Compound & Space group & Functional & Remark & Enthalpy of mixing ΔH_mix from the P2/m end members Ba4PtP and Ba4PdP [meV atom⁻¹] \\
\hline
Ba8PdPtP2 & C2/m & hybrid DFT (HSE06) & doubtful: the cell may not be fully relaxed & -0.497 \\